Ba2ZrS4 (space group I4/mmm) by DFT (PBEsol) → calculated electronic band gap 0.48 eV